We ran r2SCAN+rVV10 on Ba<sub>2</sub>TeS [R-3m, no. 166] and found that its average Ba Bader charge is 1.43 e, its average Te Bader charge is -1.39 e and its average S Bader charge is -1.48 e. When Y6Ir2In [Immm] is calculated with r2SCAN meta-GGA, the average Y Bader charge is 1.24 e, the average Ir Bader charge is -2.60 e and the average In Bader charge is -2.23 e. We ran r2SCAN+rVV10 on C<sub>12</sub>H<sub>10</sub>Br<sub>2</sub>HgN<sub>2</sub> [P-1, no. 2] and found that its average N Bader charge is -1.31 e, its average H Bader charge is 0.09 e, its average Hg Bader charge is 0.81 e, its average C Bader charge is 0.16 e and its average Br Bader charge is -0.51 e. We ran r2SCAN meta-GGA on Mg3Pd12Cu [P4/mmm] and found that its average Mg Bader charge is 1.62 e, its average Pd Bader charge is -0.43 e and its average Cu Bader charge is 0.32 e. When LaCo2Ge2 [I4/mmm] is calculated with r2SCAN meta-GGA, the average La Bader charge is 1.54 e, the average Co Bader charge is -0.22 e and the average Ge Bader charge is -0.55 e. When C<sub>4</sub>H<sub>6</sub>FKN<sub>2</sub>O<sub>6</sub>S [P-1, no. 2] is calculated with r2SCAN+rVV10, the average K Bader charge is 0.90 e, the average C Bader charge is 1.11 e, the average O Bader charge is -1.32 e, the average N Bader charge is -1.31 e, the average H Bader charge is 0.42 e and the average S Bader charge is 3.37 e. When Zn<sub>2</sub>Ga<sub>5</sub>Al<sub>5</sub> [C2/m, no. 12] is calculated with r2SCAN meta-GGA, the average Zn Bader charge is -0.62 e, the average Ga Bader charge is -0.52 e and the average Al Bader charge is 0.77 e. When Ti<sub>4</sub>N<sub>3</sub> [R-3m, no. 166] is calculated with r2SCAN meta-GGA, the average Ti Bader charge is 1.38 e and the average N Bader charge is -1.84 e. When RbB3O5 [C2/c] is calculated with r2SCAN meta-GGA, the average Rb Bader charge is 0.89 e, the average B Bader charge is 2.44 e and the average O Bader charge is -1.64 e. When MgTi<sub>4</sub>Se<sub>8</sub> [C2/m, no. 12] is calculated with r2SCAN meta-GGA, the average Mg Bader charge is 1.68 e, the average Ti Bader charge is 1.67 e and the average Se Bader charge is -1.05 e. When RbPdRu<sub>2</sub>O<sub>8</sub> [C2/m, no. 12] is calculated with r2SCAN meta-GGA, the average Rb Bader charge is 0.91 e, the average Pd Bader charge is 1.30 e, the average Ru Bader charge is 2.13 e and the average O Bader charge is -0.81 e. When V<sub>3</sub>SbO<sub>9</sub> [Cc, no. 9] is calculated with r2SCAN meta-GGA, the average V Bader charge is 2.29 e, the average Sb Bader charge is 2.16 e and the average O Bader charge is -1.00 e. We ran r2SCAN meta-GGA on KPtGe<sub>2</sub> [Cmcm, no. 63] and found that its average K Bader charge is 0.77 e, its average Pt Bader charge is -1.06 e and its average Ge Bader charge is 0.15 e. When YV<sub>2</sub>Co<sub>10</sub> [Immm, no. 71] is calculated with r2SCAN meta-GGA, the average Y Bader charge is 1.66 e, the average V Bader charge is 0.84 e and the average Co Bader charge is -0.33 e. When GdFe<sub>2</sub>B<sub>2</sub> [I4/mmm, no. 139] is calculated with r2SCAN meta-GGA, the average Gd Bader charge is 1.58 e, the average Fe Bader charge is 0.17 e and the average B Bader charge is -0.96 e. We ran r2SCAN+U on scandium chromite [P2<sub>1</sub>3, no. 198] and found that its average Sc Bader charge is 2.08 e, its average Cr Bader charge is 1.86 e and its average O Bader charge is -1.31 e. When LiY<sub>2</sub>Os [Fm-3m, no. 225] is calculated with r2SCAN meta-GGA, the average Li Bader charge is 0.81 e, the average Y Bader charge is 1.30 e and the average Os Bader charge is -3.42 e. When SrAgIn<sub>6</sub> [P4/mmm, no. 123] is calculated with r2SCAN meta-GGA, the average Sr Bader charge is 1.41 e, the average Ag Bader charge is -0.55 e and the average In Bader charge is -0.14 e. When In<sub>3</sub>NpCl<sub>7</sub> [Cm, no. 8] is calculated with r2SCAN+U, the average In Bader charge is 0.82 e, the average Np Bader charge is 2.36 e and the average Cl Bader charge is -0.69 e. When PrRuO3 [Pnma] is calculated with r2SCAN meta-GGA, the average Pr Bader charge is 2.21 e, the average Ru Bader charge is 1.45 e and the average O Bader charge is -1.22 e. When GdAu3Al7 [R-3c] is calculated with r2SCAN meta-GGA, the average Gd Bader charge is 1.58 e, the average Au Bader charge is -3.64 e and the average Al Bader charge is 1.33 e. When Sc<sub>4</sub>PdPtCu<sub>2</sub> [R-3m, no. 166] is calculated with r2SCAN meta-GGA, the average Sc Bader charge is 1.58 e, the average Pd Bader charge is -1.84 e, the average Pt Bader charge is -2.31 e and the average Cu Bader charge is -1.08 e. When Mn2TiV3(PO4)6 [P1] is calculated with r2SCAN+U, the average Mn Bader charge is 1.63 e, the average Ti Bader charge is 2.49 e, the average V Bader charge is 2.16 e, the average P Bader charge is 3.90 e and the average O Bader charge is -1.49 e. When K<sub>2</sub>YNpSe<sub>4</sub> [P2/m, no. 10] is calculated with r2SCAN+rVV10, the average K Bader charge is 0.80 e, the average Y Bader charge is 1.97 e, the average Np Bader charge is 1.80 e and the average Se Bader charge is -1.34 e.